Simulation summary

According to r²SCAN+rVV10, a film of YPt2(111) on PdTe(0001) has an ideal work of separation (W_sep) of 2.61 J/m^2, a shortest interatomic distance across the interface of 2.67 Å and a ΔΦ (YPt2 relative to PdTe) of -1.16 eV. According to r²SCAN+rVV10, a film of In(001) on Ta2Se3(10-1) has an ideal work of separation (W_sep) of 0.573 J/m^2, a shortest interatomic distance across the interface of 3.08 Å and a ΔΦ (In relative to Ta2Se3) of -0.581 eV. According to r²SCAN+rVV10, a film of TeO2(100) on La2Pd2O5(111) has an ideal work of separation (W_sep) of 1.20 J/m^2, a shortest interatomic distance across the interface of 2.00 Å and an interfacial dipole shift of -0.488 eV. According to r²SCAN+rVV10, Pm-3m LuPd(110) on Pnma LaYO3(100) (remark: this method failed a lab check: work of separation) has an ideal work of separation (W_sep) of 1.89 J/m^2. According to r²SCAN+rVV10, a film of MoO3(100) on KH(110) has an ideal work of separation (W_sep) of 0.569 J/m^2, a shortest interatomic distance across the interface of 2.67 Å and an interfacial dipole shift of 2.47 eV. At the r²SCAN+rVV10 level, a film of V3Ge(110) on body-centered cubic W(110) shows an ideal work of separation (W_sep) of 5.70 J/m^2, a shortest interatomic distance across the interface of 2.44 Å and a ΔΦ (V3Ge relative to W) of -1.14 eV. At the r²SCAN+rVV10 level, a film of NbSb2(20-1) on BaMoO4(101) (remark: this method failed a lab check: work of separation) shows an ideal work of separation (W_sep) of 0.340 J/m^2. At the r²SCAN+rVV10 level, a film of Pd(111) on In(110) shows an ideal work of separation (W_sep) of 3.15 J/m^2, a shortest interatomic distance across the interface of 2.58 Å and a ΔΦ (Pd relative to In) of 1.18 eV.